harmonic transition-state theory on r²SCAN+rVV10//rev-vdW-DF2 predicts that the reaction RuCl4* → RuCl3* + Cl* on Ru(0001) (remark: the same calculation in rev-vdW-DF2 missed its lab check on barriers; may be bound too weakly, as this method favours another spin; it probably has a faster way to split; further bonds break past the saddle) has a log10 of the forward rate constant in s⁻¹ at 200 °C of 10.0, a log10 of the forward rate constant in s⁻¹ at 300 °C of 10.5, a log10 of the forward rate constant in s⁻¹ at 400 °C of 10.9, a common logarithm of the rate constant of the back reaction in s⁻¹ per site, at 300 °C and unit coverages of 9.7 and a log10 of the reactive sticking coefficient at 300 °C of 0.0.
harmonic transition-state theory on optB88-vdW//rev-vdW-DF2 predicts that the reaction MoO2F2* + H* → MoO2F* + HF* on Mo(110) (remark: the same calculation in rev-vdW-DF2 missed its lab check on barriers; only an estimate, as no saddle converged) has a log10 of the forward rate coefficient in s⁻¹ per surface site at 200 °C, for unit coverages of the reactants of -5.5, a log10 of the forward rate coefficient in s⁻¹ per surface site at 300 °C, for unit coverages of the reactants of -1.9, a log10 of the forward rate coefficient in s⁻¹ per surface site at 400 °C, for unit coverages of the reactants of 0.6 and a common logarithm of the rate constant of the back reaction in s⁻¹ per site, at 300 °C and unit coverages of 9.2.